Calculated properties

phonons alone in r2SCAN, at 300 K run on bcc calcium finished: electron mean free path at 300 K = 15.7 nm, resistivity due to phonon scattering at 300 K, calculated with the r2SCAN functional and any correction for spin-orbit interaction = 9.06 μΩ-cm
linear response in r2SCAN run on Sc5Se6 in C2/m finished: λ = 0.38
r2SCAN+rVV10 run on rock-salt SnSe in Fm-3m, (311) surface finished: surface energy per unit area = 0.35 J/m2
r2SCAN+rVV10 run on Mg3N2 in Ia-3 finished: ρ = 2.75 g cm⁻³, formation energy ΔE_cp relative to the most competing phases = -375 meV atom⁻¹, E_coh = 3.97 eV per atom [experiment: density 2.71 g/cm³ (specific gravity), cohesive energy 439.58 kcal/mol, or 3.8124 eV per atom (0 K)]
DFT-r2SCAN run on MnO(SeO4) in C2/c finished: ρ = 4.24 g cm⁻³, formation energy ΔE_cp relative to the most competing phases = 123 meV atom⁻¹, E_coh = 3.93 eV per atom
DFT-HSE06 run on LaBi7Ti6O24 in P1 finished: calculated band gap E_g = 3.83 eV
HSE06, on the structure from r2SCAN+U run on Li4Ni3Ti5O16 in Cm finished: electronic contribution to the dielectric constant = 5.03
the Boltzmann equation for a metal (on r2SCAN's electron-phonon coupling, with PBEsol's spin-orbit correction) run on MgPd2Sn2 in P-3m1, spin-orbit: if heavy finished: phonon-limited electrical resistivity at 300 K = 10.64 μΩ-cm, r2SCAN electron-phonon resistivity at 300 K in the lowest-resistivity direction, including any SOC correction = 7.40 μΩ-cm, r2SCAN electrical resistivity anisotropy ratio (max/min, including any SOC correction) = 1.84, r2SCAN electron mean free path at 300 K, including any spin-orbit correction = 20.9 nm, electron transport relaxation time τ_tr at 300 K (Drude model, r2SCAN, incl. any SOC correction) = 20.3 fs, 300 K resistivity of 8-nm-wide square nanowires from r2SCAN, corrected for spin-orbit interaction where applicable = 20.1 μΩ-cm
DFT-r2SCAN run on Fe13Ga3 in Pm-3m, (110) surface plane finished: surface energy per unit area = 2.12 J/m2
r2SCAN+U run on AgCu6VMo5O24 in P1 finished: E_form = -1.53 eV per atom
DFT-HSE06 run on yttrium disulfide in P21/c finished: atomic volume = 20.0 Å³/atom
DFT-r2SCAN run on K4TeO4 in P-1 finished: ρ = 3.18 g cm⁻³, formation energy ΔE_cp relative to the most competing phases = 23 meV atom⁻¹, E_coh = 3.41 eV per atom